When Cr3GaO (Pm-3m, cubic) (on the lattice of Cr3GaN) is calculated with SCAN, the density of states within about 0.2 eV of the Fermi level is 0.825 states/eV per atom, the spin polarisation near the Fermi level is 1.90 % and the largest spin moment on one atom is 1.053 μB.
When Pd2AuAg (C2/m, monoclinic) (at 10 GPa) is calculated with GGA-PBEsol, the density of states at the Fermi level is 0.549 states/eV per atom and the mean Fermi velocity is 5.537 10⁵ m/s.
When anatase-type SnO2 (+2.4% biaxial strain in the (001) plane, other dimensions held) is calculated with HSE06@PBE, the computed smallest direct gap is 3.244 eV. In the lab, unstrained SnO2 (P42/mnm) shows a band gap of 3.6 eV (bulk).
We ran GW (G₀W₀@PBE) on ordered Ge0.25Si0.75 (P3m1, trigonal) and found that its computed smallest direct gap is 1.206 eV.